DFT results

r²SCAN predicts that Y3Ni8Zn [R3m] has an interband ε2 (3 eV) of 13 and an interband ε2 (5 eV) of 8.3.

r²SCAN predicts that MnCo3 [I4/mmm] has an interband ε2 (3 eV) of 14 and an interband ε2 (5 eV) of 7.7.

r²SCAN gives NiMnTe [F-43m] an interband ε2 (3 eV) of 15 and an interband ε2 (5 eV) of 8.6.

r²SCAN gives CaNiGa3 [I4mm] an interband ε2 (3 eV) of 15 and an interband ε2 (5 eV) of 7.1.

r2SCAN+rVV10 predicts that Sr3LaY3Te8 [R-3m] has an interband ε2 (3 eV) of 5.1 and an interband ε2 (5 eV) of 9.6.

r²SCAN gives CaAu5Al [I-4m2] an interband ε2 (0.5 eV) of 42, an interband ε2 (0.75 eV) of 48, an interband ε2 (1 eV) of 48, an interband ε2 (1.25 eV) of 30, an interband ε2 (1.5 eV) of 26 and an interband ε2 (2 eV) of 17.

r²SCAN predicts that Pd8Pt2Al [C2/m] has an interband ε2 (0.5 eV) of 151, an interband ε2 (0.75 eV) of 85, an interband ε2 (1 eV) of 55, an interband ε2 (1.25 eV) of 41, an interband ε2 (1.5 eV) of 30 and an interband ε2 (2 eV) of 19.

r²SCAN predicts that Ba2Pd4AlSn [P-3m1] has an interband ε2 (3 eV) of 5.7 and an interband ε2 (5 eV) of 4.3.